Calculated properties

TPSS run on ordered CsBr0.5Cl0.5 [P4/mmm] finished: V/N = 39.7 A^3/atom
r²SCAN+rVV10 run on BiSb3Te6 [Pm], nanosheet, 2 layers thick finished: E_vac − E_VBM = 4.82 eV
vdW-DF-C09 run on intermetallic PtPd2Hg (010) [C2/m], 7.3 Å thick layer (remark: doubtful: it includes the strain energy of another functional's geometry) finished: E_surf = 2.01 J/m²
PBE+D3(BJ) run on Sn3S2Se4 [Cm], sheet, 2 layers finished: energy of cleavage = 0.36 J/m²
DFT (r2SCAN) run on In3GaPAs2Sb [Pm] (remark: doubtful: it includes the strain energy of another functional's geometry) finished: enthalpy of mixing ΔH_mix from the Pmm2 end members In4PAs2Sb and Ga4PAs2Sb = 11.40 meV atom⁻¹
DFT (PBEsol) run on L11 NiCu (10-10), 5.7 Å thick layer finished: total magnetic moment per atom = 0.14 μ_B/atom
DFT (LDA) run on nickel gallium antimonide Ni3Ga2Sb2 [C2/m] (remark: doubtful: it includes the strain energy of another functional's geometry) finished: E_form = -0.19 eV per atom
DFT (LDA) run on TaSeS [R3m], nanosheet, 3 layers thick (remark: doubtful) finished: work function Φ = 5.96 eV